Computed values

| formula | symmetry | system | theory | remark | density of states N(E) averaged over approximately EF ± 0.4 eV [states/eV per atom] |
|---|---|---|---|---|---|
| HgNaRb2F6 | I4/m | Cs_Rb defect, dopant: Cs, 25% | DFT-HSE06 | doubtful: the average over energy may be far from the value at the Fermi level itself, and can even change the other way | 0.279 |
| Ca5Ir3O12 | P-62m | Zr substituting for Ca (7-fold site), 1 in 10 | DFT-PBEsol | doubtful: the average over energy may be far from the value at the Fermi level itself, and can even change the other way | 0.466 |